Formula & Symmetry & System & Functional & Result \\
\hline
CoNi3Ge2Si2 & Amm2 & Pt substituting for Co, 1 in 4 & LDA & electronic DOS in a window of about ±0.4 eV centered on the Fermi energy 0.248 states/eV per atom \\
Ge3NiRu3Zr2 & Amm2, orthorhombic & - & HSE06 & electronic DOS in a window of about ±0.4 eV centered on the Fermi energy 0.444 states/eV per atom \\
C4HfMoTa2 & I-4m2, tetragonal & - & HSE06 & electronic DOS in a window of about ±0.4 eV centered on the Fermi energy 0.296 states/eV per atom; G_Hill 220.9 GPa; Hill-averaged Young's modulus 540.4 GPa; elastic tensor component C11 698.1 GPa; elastic tensor component C12 147.1 GPa; elastic tensor component C13 132.1 GPa \\
C2GaNb3 & P63/mmc, hexagonal & Si at the Ga position, 1 in 8 & BEEF-vdW & electronic DOS in a window of about ±0.4 eV centered on the Fermi energy 0.326 states/eV per atom \\